Computed values

Within DFT (PBEsol), trigonal Cd2SeTe [#156] ((0001) in-plane biaxial strain of +3%) (remark: without LO-TO splitting) is found to have an ω_max(Γ) of 172 cm^-1.
monoclinic MgZnGe2O6 [#8] was studied in MACE-MPA-0 (machine-learned potential) (remark: without LO-TO splitting), where its ω_max(Γ) equals 783 cm^-1.